When monoclinic GaAl3AsP2Bi [Cm] is calculated with HSE06, the elastic Debye temperature is 357.7 K.

When rhombohedral Pd3Se2 [R32] is calculated with PET-OMat-S (machine-learned potential), the formation energy is -0.3 eV per atom.

When rhombohedral ZnHfN2 [R-3m] is calculated with GLLB-SC, the mean electron effective mass is 0.56 electron masses.

We ran r2SCAN+SOC on trigonal HfTi4Se8Te2 [P-3m1] and found that its density of states within about 0.4 eV of the Fermi level is 0.377 states/eV per atom.

When tetragonal Zr3Al2 [P42/mnm] is calculated with PBEsol, the density of states within about 0.4 eV of the Fermi level is 1.032 states/eV per atom.

We ran HSE06 on a neutral H interstitial defect (H_i) in tetragonal Fe8Al [I4/mmm] (Al-rich environment, 27 atoms per supercell) (remark: doubtful: it includes the strain energy of another functional's geometry) and found that its formation energy is 0.2 eV.

We ran HSE06 on MgScNO [P4/mmm] and found that its volume is 11 Å³ per atom.

When Sr substituting for Ba (site 1 of 2) in Ba3Hf2InO9 [P-3m1] (1 in 6) is calculated with SCAN+rVV10, the density of states within about 0.4 eV of the Fermi level is 0.715 states/eV per atom.

When Ti4N [Cmmm] is calculated with optB86b-vdW, the density of states within about 0.4 eV of the Fermi level is 0.928 states/eV per atom.

When a (001)-cut slab of WAl (around 11 angstroms thick, outermost aluminum swapped out for gallium) is calculated with LDA, the work function is 4.2 eV.

When the monoclinic Pt4CuSn (010) surface [C2/m] (9.4 Å thick film) is calculated with HSE06, the calculated band gap is 0.0 eV.

When the monoclinic AgSbSe3 (100) surface [C2/m] (13.6 Å thick film) is calculated with MS1 (remark: doubtful: it includes the strain energy of another functional's geometry), the surface energy is 0.2 J/m².

When the orthorhombic YbBr2 (001) surface [Pnnm] (10.6 Å thick film) is calculated with HSE06, the surface energy is 0.4 J/m².

When orthorhombic Sr4Cu3NiGe2Si2 [Fmm2] is calculated with LDA (remark: doubtful: it includes the strain energy of another functional's geometry), the energy of mixing from Sr2Ni2GeSi and Sr2Cu2GeSi in the P4mm structure is 6.965 meV/atom.

We ran HSE06+D3 on an ultrathin sheet of rhombohedral ZnTe [R-3m] (1 monolayer) and found that its cleavage energy is 0.2 J/m².

We ran PET-MAD-S 1.6 (machine-learned potential) on the orthorhombic Pt2GeBi (010) surface [Pbcm] (7.3 Å thick film) and found that its surface energy is 0.8 J/m².

We ran HSE06 on LaRhAsO [P4/nmm] and found that its calculated band gap is 0.0 eV.

When the rhombohedral In5N3As2 (11-20) surface [R-3m] (6.9 Å thick film) is calculated with PBEsol, the surface energy is 0.6 J/m².

When P at the As position (P_As) (site 2 of 2) in a sheet of As2S2Se (on 1 of 8 sublattice sites) is calculated with HSE06 (remark: doubtful), the electron affinity is 3.3 eV.

When Sr2FeNbO6 [P21/c] is calculated with r2SCAN+rVV10 (remark: not the ground state), the formation energy is -2.9 eV per atom.

We ran r2SCAN+D3(BJ)-ATM on the monoclinic SrSnS2 (100) surface [P21/m] (4.2 Å thick film) and found that its electron affinity is 2.2 eV.

We ran HSE06 on the monoclinic RhAsP (100) surface [P21/c] (10.9 Å thick film) and found that its electron affinity is 5.1 eV.

We ran HSE06 on Ti2IrRh [Cmcm] and found that its density of states within about 0.2 eV of the Fermi level is 0.203 states/eV per atom.

When monoclinic CaAu8Al4 [C2/m] is calculated with HSE06, the density of states within about 0.4 eV of the Fermi level is 0.259 states/eV per atom.

When TaVGe [P-62m] is calculated with BLYP, the net magnetic moment is 0.4 μB per atom.

We ran PET-OMAD-S (machine-learned potential) on the monoclinic InGaAl3As5 (010) surface [Cm] (4.1 Å thick film) and found that its surface energy is 0.6 J/m².

We ran PBEsol on hexagonal Zr3C2Si [P63/mmc] and found that its density of states within about 0.4 eV of the Fermi level is 0.284 states/eV per atom.

When cubic Zr3AuN [Pm-3m] is calculated with optB86b-vdW, the volume is 17 Å³ per atom.

We ran r2SCAN+D3(BJ) on triclinic MoSCl3 [P-1] and found that its largest spin moment on one atom is 0.763 μB.

When orthorhombic Ta3W2Al6 [Cmmm] is calculated with MS-PBEl (remark: doubtful: it includes the strain energy of another functional's geometry), the energy of mixing from Ta5Al6 and W5Al6 in the Cmmm structure is -5.837 meV/atom.

We ran r²SCAN on tetragonal PtAg [P4/nmm] and found that its lattice constant a is 2.788 Å, its lattice constant c is 8.301 Å, its density is 15.59 g/cm³, its mean distance to the nearest neighbour is 2.788 Å and its shortest distance between two atoms is 2.788 Å.

When the orthorhombic Mn5Co6Si (001) surface [Immm] (5.9 Å thick film) is calculated with PBEsol, the surface energy is 2.9 J/m².